Calculated properties

Crystal	Symmetry	System	Theory	Median heat-carrier MFP [nm]	Median group velocity v<sub>g</sub> of the heat carriers [km s⁻¹]	Median phonon lifetime (heat-carrying modes) [ps]
Gd6BiO12	R-3	at 300 K	r²SCAN	45	2.7	15